First-principles data

F6Fe2V [P42/mnm]; r2SCAN+U; shear modulus 33 GPa; Young's modulus 91 GPa
CoNi2Ga2Ge [Cmcm]; r²SCAN; resistivity at 300 K of a square wire 8 nm wide in r2SCAN, with any correction for spin-orbit coupling 5.9 μΩ cm; Drude lifetime of the electrons at 300 K in r2SCAN, with any correction for spin-orbit coupling 23.9 fs; phonon-limited resistivity at 77 K by Ziman's formula in r2SCAN, with any correction for spin-orbit coupling 1.20 μΩ cm; plasma energy in r2SCAN, with any correction for spin-orbit coupling 4.95 eV; rise of the phonon-limited resistivity with temperature at 300 K in r2SCAN, with any correction for spin-orbit coupling 0.368 % per K; ratio of the highest to the lowest resistivity by direction in r2SCAN, with any correction for spin-orbit coupling 13.47
Pt3Ti5 [P63/mcm]; r2SCAN, from the Fermi surface; mean plasma frequency 1.84 eV
Bi6Cd [R-3]; r2SCAN+rVV10; shear modulus 16 GPa; Young's modulus 44 GPa